DFT results

1. Si(111), with one H on each top Si atom, then modified (added HCl: 5.2 per nm²), recoil ejection of SiHCl2 from the surface, kick along the outward normal to the group SiHCl2 as a whole, which has 1 Si-Si bond to the surface and whose Si lies 2.82 Å below the highest atom, 1.15 nm² cell at 0 K, one trajectory after a recoil of 4.954 eV: r²SCAN molecular dynamics restoring force on SiHCl₂ at 346.19 fs 0.02 eV/Å, restoring force on SiHCl₂ at 477.92 fs 0.02 eV/Å
2. H-terminated Si₀.₅Ge₀.₅(100)-(2×1) (one H per dimer atom) after addition of 4.9 HCl per nm², recoil ejection of SiHCl2 from the surface, SiHCl₂ with 1 Si-Ge bond to the surface given 2.918 eV of translational energy straight out along the normal, its Si starting 2.42 Å under the highest atom, single run in a 1.22 nm² cell at 0 K: r²SCAN molecular dynamics (remark: may be off, as the trajectory didn't conserve energy well) restoring force on SiHCl₂ at 22.79 fs 1.54 eV/Å, restoring force on SiHCl₂ at 49.19 fs 1.65 eV/Å, restoring force on SiHCl₂ at 82.19 fs 1.41 eV/Å, restoring force on SiHCl₂ at 132.79 fs 0.61 eV/Å, restoring force on SiHCl₂ at 220.79 fs 0.19 eV/Å, restoring force on SiHCl₂ at 352.79 fs 0.08 eV/Å